Computed values

[PBEsol ΔSCF on HSE06 geometries] SiO2-covered Si(001) (model #4), Si atom (bonded to 4 O at 1.53 to 1.69 Å; 1.5 Å from the defect's centre; 8.0 Å into the amorphous SiO2 from the other interface) at an O dangling bond (backed by one Si) (charge -1; 7.5 Å into the amorphous SiO2 from the interface) in a stack (remark: atoms' shifts narrowly missed their lab check; one small model of the interface; the frozen core made Si's shifts 12% too large in test molecules): Si 2p chemical shift relative to the same atom in the absence of the defect = -2.72 eV, Si 2p core-level shift in the initial-state approximation, with respect to the same atom in the absence of the defect = -2.63 eV, Si 2p ΔBE, final-state part (with defect minus without, same atom) = -0.09 eV
[r2SCAN ΔSCF] β-Ga2O3 in C2/m, Si–Be defect pair (Si_Ga–Be_Ga), charge 0, on the Ga site with 4 O at 1.84 to 1.87 Å, atom: Si with 4 O at 1.64 to 1.67 Å, part of the defect (remark: such values missed their lab check; the frozen core may make Si's shifts 10 to 20% too large): Si 2p core-level shift with respect to Si_Ga in the +1 charge state = -0.41 eV, initial-state term of ΔEB(Si 2p) (reference: Si on the Ga site, defect charge +1) = -0.42 eV, final-state contribution to the Si 2p core-level shift relative to Si on the Ga site in charge state +1 = 0.01 eV